Calculated properties

## V2Ru in C2/m
r²SCAN results
interband ε2 at 3 eV: 30
interband ε2 at 5 eV: 11

## Sr2In7Si in P-4m2, no. 115
r²SCAN results
interband ε2 at 0.5 eV: 39
interband ε2 at 0.75 eV: 36
interband ε2 at 1 eV: 31
interband ε2 at 1.25 eV: 20
interband ε2 at 1.5 eV: 27
interband ε2 at 2 eV: 23

## BaSrCu4Si2 in P-6m2, no. 187
r²SCAN results
interband ε2 at 0.5 eV: 14
interband ε2 at 0.75 eV: 17
interband ε2 at 1 eV: 28
interband ε2 at 1.25 eV: 21
interband ε2 at 1.5 eV: 14
interband ε2 at 2 eV: 11

## Ca2Pd3Ga2 in C2/m
r²SCAN results
interband ε2 at 0.5 eV: 59
interband ε2 at 0.75 eV: 48
interband ε2 at 1 eV: 31
interband ε2 at 1.25 eV: 23
interband ε2 at 1.5 eV: 16
interband ε2 at 2 eV: 9.9

## Hf4CN in Imma, no. 74
r²SCAN results
interband ε2 at 3 eV: 9.0
interband ε2 at 5 eV: 6.4

## CaRu2SiAs in I4mm, no. 107
r²SCAN results
interband ε2 at 3 eV: 9.6
interband ε2 at 5 eV: 8.1

## Y2RuSi in P2_1/m, no. 11
r²SCAN results
interband ε2 at 3 eV: 10
interband ε2 at 5 eV: 6.7

## Rh5Te8 in P-3m1, no. 164
r²SCAN results
interband ε2 at 0.5 eV: 53
interband ε2 at 0.75 eV: 36
interband ε2 at 1 eV: 36
interband ε2 at 1.25 eV: 27
interband ε2 at 1.5 eV: 26
interband ε2 at 2 eV: 17

## Ba2NiRhBi4 in Amm2, no. 38
r2SCAN+rVV10 results
interband ε2 at 0.5 eV: 49
interband ε2 at 0.75 eV: 36
interband ε2 at 1 eV: 32
interband ε2 at 1.25 eV: 21
interband ε2 at 1.5 eV: 18
interband ε2 at 2 eV: 14

## SrPd3Ag9 in C2/m, no. 12
r²SCAN results
interband ε2 at 0.5 eV: 61
interband ε2 at 0.75 eV: 48
interband ε2 at 1 eV: 31
interband ε2 at 1.25 eV: 17
interband ε2 at 1.5 eV: 12
interband ε2 at 2 eV: 8.7

## ZrZnGe2 in P4/nmm, no. 129
r²SCAN results
interband ε2 at 3 eV: 20
interband ε2 at 5 eV: 14

## Sc3Ga2Al4 in C2/m, no. 12
r²SCAN results
interband ε2 at 0.5 eV: 29
interband ε2 at 0.75 eV: 27
interband ε2 at 1 eV: 29
interband ε2 at 1.25 eV: 29
interband ε2 at 1.5 eV: 28
interband ε2 at 2 eV: 20

## Ba2PtAg in P2_1/m, no. 11
r²SCAN results
interband ε2 at 0.5 eV: 18
interband ε2 at 0.75 eV: 10
interband ε2 at 1 eV: 11
interband ε2 at 1.25 eV: 12
interband ε2 at 1.5 eV: 15
interband ε2 at 2 eV: 11

## ordered SnAs0.75P0.25 in P4/mmm, no. 123
r²SCAN results
interband ε2 at 0.5 eV: 3.1
interband ε2 at 0.75 eV: 1.2
interband ε2 at 1 eV: 1.0
interband ε2 at 1.25 eV: 3.4
interband ε2 at 1.5 eV: 17
interband ε2 at 2 eV: 52

## Y3IrSi3 in C2/m, no. 12
r²SCAN results
interband ε2 at 3 eV: 14
interband ε2 at 5 eV: 9.1

## SnGe4Se5 in C2/m
r²SCAN results
interband ε2 at 0.5 eV: 8.2
interband ε2 at 0.75 eV: 14
interband ε2 at 1 eV: 23
interband ε2 at 1.25 eV: 33
interband ε2 at 1.5 eV: 45
interband ε2 at 2 eV: 59